{"compound": "(100)-oriented MnCoAs surface", "space_group": "No. 25", "system": "8.8 Å film", "method": "DFT-PBEsol", "surface energy γ [J/m²]": 1.60}
{"compound": "(11-20)-oriented WC-type MoN surface", "system": "4.3 Å film", "method": "DFT-PBE", "surface energy γ [J/m²]": 1.97}